{"formula": "monoclinic K2CdBr2Cl2", "sg": "C2/m", "xc": "PET-OMAD-S (machine-learned potential)", "remark": "doubtful: the cell and its end members may not have kept one structure", "alloy formation enthalpy from the C2/m parent compounds K2CdBr4 and K2CdCl4 [meV/atom]": 3.109}
{"formula": "monoclinic ScHfZr3", "sg": "Cm", "case": "+2.4% (001) biaxial strain", "xc": "PET-OMat-S (machine-learned potential)", "elastic strain energy [meV/atom]": 9.277, "mean in-plane stress σ_∥ (positive = tensile) [GPa]": 2.623}
{"formula": "orthorhombic Ca2MgCo2", "sg": "Immm", "case": "at the lattice parameters of Ca2MgRh2", "xc": "r2SCAN", "magnetic moment per atom [μB/atom]": 0.52}
{"formula": "monoclinic distrontium diphosphate", "sg": "C2/m", "xc": "DD-RSH-CAM", "computed E_g [eV]": 9.31}